amorphous phase of In-Ga-Zn-O with 5:1:3 cation stoichiometry, metal with a share of the trapped electrons at interstitial H (charge -1; with two electrons trapped on metals); r2SCAN ΔSCF (remark: not checked against measurements; a learned potential made the glass; most sites may ionize in a larger cell; some sites aren't minima in HSE06; most sites include a lasting rearrangement of the glass; most sites are probably less stable than at charge +1); In 3d binding energy shift scatter (1σ, 32 sites where the selected atom is In) 0.27 eV
amorphous In2O3, nearest metal to an H on metal at an O vacancy holding two H (charge +2); LAK ΔSCF on r2SCAN geometries (remark: not checked against measurements; a learned potential made the glass); In 3d binding energy shift scatter (1σ, 7 sites where the selected atom is In) 0.19 eV
amorphous indium-zinc oxide (5:1 In:Zn), metal with a share of the trapped electrons at interstitial H (charge -1; with two electrons trapped on metals); HSE06 ΔSCF on r2SCAN geometries (remark: not checked against measurements; a learned potential made the glass; most sites may ionize in a larger cell; some sites aren't minima in HSE06; most sites include a lasting rearrangement of the glass; most sites are probably less stable than at charge +1); In 3d binding energy shift scatter (1σ, 44 sites where the selected atom is In) 0.23 eV
amorphous phase of In-Ga-Zn-O with 1:2:1 cation stoichiometry, nearest metal to an H on metal at interstitial H (charge -1); HSE06 ΔSCF on r2SCAN geometries (remark: not checked against measurements; a learned potential made the glass; some sites include a lasting rearrangement of the glass; most sites probably have a lower form); In 3d binding energy shift scatter (1σ, 4 sites where the selected atom is In) 0.35 eV
amorphous In-Zn oxide (In:Zn = 2:1), nearest metal to an H on metal at an O vacancy holding one H (charge +1); r2SCAN ΔSCF (remark: not checked against measurements; a learned potential made the glass; some sites aren't minima in HSE06; some sites include a lasting rearrangement of the glass); In 3d binding energy shift scatter (1σ, 17 sites where the selected atom is In) 0.25 eV